crystal	symmetry	functional	result
Tl3Mn2CrSe6	C2/m	r²SCAN	band centre from the Fermi level (filled shells, Cr 3d) -2.34 eV; electrons per atom (filled shells, Se 4p) 4.7; band centre from the Fermi level (filled shells, Se 4p) -2.94 eV
LiSrGdSe3	C2/m	r2SCAN+rVV10	field gradient Vzz (Li) -0.11 ×10²¹ V/m²; field gradient's asymmetry (Li) 0.36; quadrupole coupling size (Li) 0.107 MHz; highest NQR line (Li) 0.054 MHz; field gradient Vzz (Sr) 2.94 ×10²¹ V/m²; field gradient's asymmetry (Sr) 0.21
Pt2MnGa	I4/mmm	r²SCAN	volume 14.6 Å³ per atom
C20H14N6PdS4	P-1	r2SCAN+rVV10	nearest neighbours (C–H) 1.08 Å; nearest neighbours (C–N) 1.16 Å; nearest neighbours (C–C) 1.37 Å; nearest neighbours (C–S) 1.73 Å; nearest neighbours (Pd–S) 2.29 Å
Ba4In6Bi7	Im-3m	r2SCAN+rVV10	permittivity at 633 nm (ε1) -3.7; permittivity at 633 nm (ε2) 22
PtSi	I4/mcm	r²SCAN	electrons per atom (filled shells, Pt 5d) 9.0; band centre from the Fermi level (filled shells, Pt 5d) -3.85 eV; electrons per atom (filled shells, Si 3p) 2.7; band centre from the Fermi level (filled shells, Si 3p) -4.45 eV
RbY(SeO4)2	P-3	HSE06	theoretical least direct gap 6.21 eV; theoretical band gap with spin-orbit coupling 6.20 eV
Na6CdSn2	C2/m	r²SCAN	volume 29.1 Å³ per atom
Li4CoPdO6	C2	r2SCAN+U	net magnetic moment 0.00 μB per atom
Ba3Y2TcO9	P-3m1	r²SCAN	states at the Fermi level 0.15 per eV per atom
RbZnUTe3	P21/m	r2SCAN+rVV10	band centre from the valence band top (filled shells, U 5f) -0.63 eV; electrons per atom (filled shells, Te 5s) 1.8; band centre from the valence band top (filled shells, Te 5s) -11.75 eV; electrons per atom (filled shells, Te 5p) 4.7; band centre from the valence band top (filled shells, Te 5p) -3.17 eV
Cs4CaMn3F12	Im-3m	r2SCAN+U	volume 16.8 Å³ per atom
Sm2PuN4	Pbam	r²SCAN	nearest neighbours (Pu–N) 1.97 Å; nearest neighbours (Sm–N) 2.39 Å
AgPd(IO3)3	P-1	r²SCAN	electron mass (at 8° from a) 2.2 m_e; electron mass (at 2° from b) 6.2 m_e
Co2Fe3W(PO4)6	R3	r2SCAN+U	formation energy -2.18 eV per atom
NiPt3Ga	Cmcm	r²SCAN	net magnetic moment 0.24 μB per atom